Calculated properties

compound & space group & case & functional & elastic strain energy [meV atom⁻¹] & average of the two in-plane principal stresses (tension taken as positive) [GPa] \\
\hline
GaLuPAs & Pmm2, no. 25 & (010)-plane biaxial strain: +1.6% & PBE & 4.469 & 1.644 \\